Calculated properties

| crystal | system | method | remark | result |
|---|---|---|---|---|
| amorphous HfO2 with 6.7 OH per nm² | reaction [C6H5FN]* + HfCl4 → Cl* + [C6H5FN]HfCl3 at a full inhibitor layer of FC6H4NH2 (bound by FC6H4NH2 + OH* → C6H5NF* + H2O; 3.3 per nm²), 1.19 nm² cell | HSE06-D3(BJ)//r2SCAN+rVV10 | not checked against measurements; from a constrained structure, not a true saddle; one patch of a glass that a learned potential made; the constraint may raise the top | apparent activation energy relative to the separated reactants -0.15 eV; Ea from the adsorbed state 0.57 eV |
| bare W(110) | reaction [C4H7O]* + Mo(cht)(CO)3 → [C4H7O]Mo(cht)(CO)2* + CO (Mo(cht)(CO)3 = tricarbonyl(cycloheptatriene)molybdenum) at a full inhibitor layer of butanal (bound by butanal → C4H7O* + ½ H2; 4.0 per nm²), 1.48 nm² cell | optB88-vdW//r2SCAN+rVV10 | not checked against measurements; a spectator ligand has slipped on or left its metal; an unconfirmed saddle; the top may be a constrained point on the way into the layer | apparent activation energy relative to the separated reactants 1.89 eV; Ea from the adsorbed state 2.60 eV |
| bare TiN(100) | reaction [C6H6N]* + ZnEt2 → Et* + [C6H6N]ZnEt (ZnEt2 = diethylzinc) at a full inhibitor layer of aniline (bound by aniline → C6H6N* + ½ H2; 4.5 per nm²), 1.78 nm² cell | optB88-vdW//r2SCAN+rVV10 | not checked against measurements; from a constrained structure, not a true saddle | apparent activation energy relative to the separated reactants 1.66 eV; Ea from the adsorbed state 2.22 eV |
| bare Ru(10-10) surface | reaction [C5H14NSi]* + Hf(NMe2)4 → NMe2* + [C5H14NSi]Hf(NMe2)3* (Hf(NMe2)4 = tetrakis(dimethylamido)hafnium) at a full inhibitor layer of (dimethylamino)trimethylsilane (bound by SiMe3(NMe2) → SiC5H14N* + ½ H2; 2.2 per nm²), cell footprint 0.92 nm² | r2SCAN+rVV10 | not checked against measurements; a structure isn't fully relaxed; from a constrained structure, not a true saddle; its electronic state is in doubt; r2SCAN+rVV10's magnetism here may be an artefact | apparent activation energy relative to the separated reactants 2.44 eV |
| bare Cu(110) | reaction MoCl5 → MoCl4* + Cl* at a full inhibitor layer of butanethiol (bound by BuSH → C4H9S* + ½ H2; 5.6 per nm²), less one molecule per cell,, 1.08 nm² cell | optB88-vdW//r2SCAN+rVV10 | not checked against measurements; the inhibitors move aside, over an unknown barrier; the top may be a constrained point on the way into the layer | apparent activation energy relative to the separated reactants -1.18 eV; shift of the transition-state energy by the inhibitor, inhibited less uninhibited surface, each at its best site 2.46 eV |